DFT results

At the r2SCAN + transition-state theory level, interstitial H in amorphous In-Ga-Zn oxide (In:Ga:Zn = 1:3:2) (168-atom sample no. 8) (remark: a learned potential made the glass; not checked against measurements) shows a D(H⁺)/D(D⁺) at 100 °C of 2.3, a D(H⁺)/D(D⁺) at 200 °C of 2.0, a D(H⁺)/D(D⁺) at 300 °C of 1.8 and a D(H⁺)/D(D⁺) at 400 °C of 1.7.

At the HSE06 level, cubic zirconium dodecaboride (space group Fm-3m) (relaxed using the r2SCAN functional) shows a ρ₀λ product (constant mean free path approximation) of 13.1 ×10⁻¹⁶ Ω m².

At the transition-state theory with Eckart tunneling on PW6B95-D3(BJ)//ωB97X-D3(BJ) level, the gas-phase reaction WF6 + SiH3NHSiH3 → W(N(SiH3)2)F5 + HF (second reactant: a molecular model of an imide bridge; surface modeled: silicon nitride) (remark: not checked against measurements) shows a log₁₀ of the second-order rate constant (cm³ molecule⁻¹ s⁻¹) in the infinite-pressure limit at 100 °C of -30.4, a log₁₀ of the second-order rate constant (cm³ molecule⁻¹ s⁻¹) in the infinite-pressure limit at 200 °C of -27.2, a log₁₀ of the second-order rate constant (cm³ molecule⁻¹ s⁻¹) in the infinite-pressure limit at 300 °C of -25.1 and a log₁₀ of the second-order rate constant (cm³ molecule⁻¹ s⁻¹) in the infinite-pressure limit at 400 °C of -23.6.

According to ωB97M-V//PBE0-D3(BJ), the gas-phase reaction BCl2(NHMe) → BCl2 + NHMe (remark: not checked against measurements) has a BDE_298 of 553.1 kJ/mol, a ΔG_r at 298 K and 1 bar of 499 kJ/mol, a ΔG_r at 500 K and 1 bar of 462 kJ/mol and a ΔG_r at 700 K and 1 bar of 426 kJ/mol.